InGaAlSe3 (space group Cm) was studied in vdW-DF3-opt2, where its calculated minimum direct band gap equals 1.382 eV.

orthorhombic AuS<sub>2</sub>Br (space group C222<sub>1</sub>) was studied in DD-r2SCANH, where its calculated minimum direct band gap equals 1.798 eV.

Within HSEsol, monoclinic ordered Mg<sub>0.5</sub>Zn<sub>0.375</sub>Cd<sub>0.125</sub>Te (space group C2) is found to have a calculated minimum direct band gap of 2.466 eV.

triclinic C<sub>6</sub>H<sub>12</sub>Se<sub>2</sub> (space group P-1) was studied in DD-RSH-CAM, where its calculated minimum direct band gap equals 4.560 eV.